DFT results

orthorhombic NaLi$_2$Al$_3$(N$_3$)$_3$N$_3$ (Pmn2$_1$) was studied in hybrid DFT (HSE06), where its calculated band gap equals 4.0 eV.
orthorhombic HfB$_2$O$_5$ (Pmn2$_1$) was studied in hybrid DFT (HSE06), where its calculated band gap equals 5.9 eV.
ScNb2GeC (Cmcm) was studied in DFT-PBEsol, where its calculated band gap equals 0.0 eV.
Within HSE06+D3, tetragonal AgSi$_2$BP$_4$ (I$\bar{4}$2m) is found to have a calculated band gap of 1.5 eV.
Within hybrid DFT (HSE06), MgIn2Se2I2 (R-3m) is found to have a calculated band gap of 1.8 eV.
Within hybrid DFT (HSE06), rhombohedral mercury cadmium zinc bromide (Hg$_2$CdZnBr$_8$) (R3m) is found to have a calculated band gap of 3.0 eV.
Within hybrid DFT (HSE06), rhombohedral ScBeCH (R$\bar{3}$m) is found to have a calculated band gap of 0.0 eV.
monoclinic barium iridium oxide (Ba$_7$Ir$_6$O$_{19}$) (C2/m) was studied in DFT (r2SCAN), where its calculated band gap equals 0.1 eV.
rhombohedral (NO)F·3HF (R3) was studied in r²SCAN+rVV10, where its calculated band gap equals 3.8 eV.
Within hybrid DFT (HSE06), monoclinic gallium titanium oxide (Ga$_4$TiO$_8$) (C2/m) is found to have a calculated band gap of 4.3 eV.
tetragonal mercury cadmium zinc sulfide (Hg$_2$CdZnS$_4$) (I$\bar{4}$) was studied in hybrid DFT (HSE06), where its calculated band gap equals 1.4 eV.
Within DFT (r2SCAN), monoclinic Ba$_3$TaNb$_5$Si$_4$O$_{26}$ (Cm) is found to have a calculated band gap of 3.4 eV.
cubic copper aluminum oxide (CuAl$_5$O$_8$) (F$\bar{4}$3m) was studied in hybrid DFT (HSE06), where its calculated band gap equals 2.8 eV.
HfO2 (Pmn21) was studied in G0W0 with spin-orbit coupling, where its calculated band gap equals 5.8 eV. As measured, HfO2 (monoclinic, P21/c) has a band gap of 6.0 eV (approximate).
Within r²SCAN+rVV10, half-Heusler MgCuSn is found to have a calculated band gap of 0.0 eV.
orthorhombic Ta$_9$Ir$_8$AuGa$_2$Ge$_7$ (Imm2) was studied in hybrid DFT (HSE06), where its calculated band gap equals 1.6 eV.